r2SCAN+rVV10 predicts that the band of the scissor of SiH2 bonded to C and Ge (one mode per cell) at the reacting site after the step SiH3CH3(g) → SiH2CH3* + H* (at neighbouring atoms of two dimers in one row (bare Si and bare Ge)) on clean (2 × 1) Si(001) surface (cell area 2.4 nm²) (remark: not checked against measurements; this method's intensities are noisy on Si and Ge, and weak ones by twofold or more; the product may have lower forms) has an IR intensity per cell from the dynamic dipole normal to the surface of 20 km/mol.